DFT results

Within PBEsol+DMFT, a substitutional Fe impurity at the In site in rock-salt InP (dopant: Fe, 25%) is found to have a largest lasting moment of a d shell in the paramagnet of 2.794 μB and a largest instantaneous moment of a d shell of 2.976 μB.

The (110) surface of VAu8 (I4/mmm) (12.3 Å film) was studied in PBEsol+DMFT (remark: not the ground state), where its largest lasting moment of a d shell in the paramagnet equals 3.139 μB and its largest instantaneous moment of a d shell equals 3.337 μB.

A substitutional Pt impurity at the Au site in NiAu₂ (I4/mmm, no. 139) (site fraction 1/18) was studied in PBEsol+DMFT, where its largest lasting moment of a d shell in the paramagnet equals 0.459 μB and its largest instantaneous moment of a d shell equals 1.014 μB.

A neutral Se interstitial in Ni2Se3 (R-3c) (30-atom cell) was studied in PBEsol+DMFT, where its largest lasting moment of a d shell in the paramagnet equals 0.182 μB and its largest instantaneous moment of a d shell equals 1.079 μB.

Within PBEsol+DMFT, a substitutional Te impurity at the In site in wolframite-type InVO₄ (P2/c, no. 13) (site fraction 1/4) is found to have a largest lasting moment of a d shell in the paramagnet of 0.944 μB and a largest instantaneous moment of a d shell of 1.588 μB.

A (0001) film of MgFe₆Ge₄ (thickness t ≈ 13 Å (ordered-cell indices), Sn substitution at the outermost Ge sites) was studied in PBEsol+DMFT, where its largest lasting moment of a d shell in the paramagnet equals 1.609 μB, its largest instantaneous moment of a d shell equals 2.239 μB and its mass enhancement of the quasiparticles equals 3.411.

Within PBEsol+DMFT, InFeF₃ (Pm3̄m, no. 221) is found to have a largest lasting moment of a d shell in the paramagnet of 3.913 μB and a largest instantaneous moment of a d shell of 3.925 μB.

A substitutional Zn impurity at the Al site (next to 6 Al, 4 Fe and 4 Ni) in Fe₂NiAl₃ (P4/mmm, no. 123) (site fraction 1/12) was studied in PBEsol+DMFT, where its largest lasting moment of a d shell in the paramagnet equals 0.592 μB and its largest instantaneous moment of a d shell equals 1.734 μB.